{"compound": "Hf1 S5 Se1 Sn2", "system": "nanosheet", "method": "DFT-PBEsol", "ionization energy [eV]": 6.09}
{"compound": "rhombohedral ordered AgTa₀.₅Nb₀.₅O₃", "space_group": "#146", "system": "biaxially strained by -2% in the (112̄0) plane", "method": "DFT-PBE", "calculated direct band gap [eV]": 2.080}
{"compound": "trigonal ordered GaTe₀.₂₅Se₀.₇₅", "space_group": "#156", "system": "biaxially strained by -0.5% in the (0001) plane", "method": "GW (G0W0@PBE)", "calculated bandgap energy [eV]": 1.34}
{"compound": "lonsdaleite (C)", "space_group": "P63/mmc", "method": "PET-OMat-S (machine-learned potential)", "remark": "doubtful: it includes the strain energy of another functional's geometry", "E − E(R3̄m) [meV atom⁻¹]": 138.1}
{"compound": "tetragonal ordered W₀.₅Mo₀.₅VO₅", "space_group": "#81", "method": "DFT (r2SCAN)", "average volume per atom [Å³ per atom]": 13.3}
{"compound": "Cs1 F1", "system": "nanosheet", "method": "hybrid DFT (HSE06)", "electron affinity χ [eV]": 0.83}
{"compound": "TaPtS2Se2", "space_group": "C2/m", "method": "rVV10", "E_f [eV per atom]": -0.54}
{"compound": "orthorhombic Hf1 N1 Ta1", "space_group": "#31", "system": "ordering with Pmn21 symmetry, 50% of pairs unlike", "method": "DFT (r2SCAN)", "D(E) averaged from about 0.4 eV below to about 0.4 eV above EF [states/eV per atom]": 0.263, "energy per atom referenced to the Pm-ordered phase with 50% unlike pairs [meV atom⁻¹]": -18.76}
{"compound": "orthorhombic ordered Ta₀.₅Nb₀.₅As₀.₅P₀.₅", "space_group": "#44", "system": "+3% [100] uniaxial strain", "method": "DFT-PBEsol", "ΔE vs. the undeformed cell [meV atom⁻¹]": 10.53, "uniaxial stress (tension positive) [GPa]": 6.940}
{"compound": "trigonal ordered Ga₀.₅Al₀.₅N", "space_group": "#156", "system": "-0.75% [112̄0] uniaxial strain", "method": "HSE06@PBE", "calculated direct band gap [eV]": 4.384}
{"compound": "CrCTe", "space_group": "Pmn21", "system": "+2% biaxial strain in the (010) plane", "method": "MACE-MPA-0 (machine-learned potential)", "ΔE vs. the undeformed cell [meV atom⁻¹]": 4.180, "average of the two in-plane principal stresses (tension taken as positive) [GPa]": 2.181}
{"compound": "trigonal Pb1 S6 Zn5", "space_group": "#156", "method": "PBE+D3", "average volume per atom [Å³ per atom]": 21.5}
{"compound": "BaCaW2O8", "space_group": "I-4", "system": "-1.5% biaxial strain in the (001) plane", "method": "DFT-PBEsol", "ΔE vs. the undeformed cell [meV atom⁻¹]": 2.966, "average of the two in-plane principal stresses (tension taken as positive) [GPa]": -2.065}
{"compound": "orthorhombic Si4 Ti2 V1 Zr1", "space_group": "#25", "method": "PET-OMAD-S (machine-learned potential)", "lowest zone-center optical phonon frequency (negative if imaginary) [cm^-1]": 63.46}
{"compound": "TaRuIrCo", "space_group": "Pmmm", "system": "-1.5% biaxial strain in the (100) plane, other dimensions held", "method": "DFT (r2SCAN)", "D(E) averaged from about 0.2 eV below to about 0.2 eV above EF [states/eV per atom]": 0.723, "average Fermi velocity [10⁵ m/s]": 4.375, "ΔE vs. the undeformed cell [meV atom⁻¹]": 13.58, "average of the two in-plane principal stresses (tension taken as positive) [GPa]": -10.78}
{"compound": "tetragonal Al1 Nb1 O6 Sr2", "space_group": "#123", "system": "-0.75% [100] uniaxial strain", "method": "DFT-PBEsol", "average volume per atom [Å³ per atom]": 11.9}